Simulation summary

## rhombohedral Ge4Sb2Te7 (GST-427) (R-3m)
r2SCAN+rVV10 results
calculated density: 6.26 g/cc
decomposition energy (negative if stable): 28 meV/atom
E_coh per atom: 3.07 eV per atom
experimental value: density = 6.408 g/cm³ (trigonal, calculated from lattice parameters)

## orthorhombic CaMgSi (calcium magnesium silicide) (Pnma), (112) surface plane
GGA-PBEsol results
E_surf: 0.95 J/m^2

## Cr3AlC2 (P63/mmc), (10-12) surface
r²SCAN results
work function Φ: 4.29 eV

## hexagonal In3Rh2Sc3 (P-62m)
r²SCAN results
shear modulus of elasticity: 42 GPa
Young's modulus: 111 GPa

## zincblende beryllium telluride, Sb_Te
r2SCAN, against HSE06's band edges results
acceptor level position above Ev: 0.69 eV
distance of the deepest charge transition level from the closer band edge: 0.69 eV

## rhombohedral Cu3Ga2Mn3 (R3m)
r²SCAN results
calculated density: 7.76 g/cc
decomposition energy (negative if stable): 59 meV/atom
E_coh per atom: 3.51 eV per atom
electronic density of states at the Fermi level N(EF): 0.40 per eV per atom

## tetragonal LaMg4Ni2 (P42/mnm)
r²SCAN results
bulk modulus B: 56 GPa

## hexagonal AgBaBi (P63/mmc)
RPBE results
remark: relaxed again to a volume 10% larger than its try's
RPBE Ead(CO): -0.21 eV